dehydroxylated pyrophyllite (Al2Si4O11) (P-1) by evGW@r2SCAN → theoretical band-gap energy 8.4 eV